Simulation summary

## InCSO₃F₃ [P-1]
HSE06 results
computed VBM–CBM gap: 4.87 eV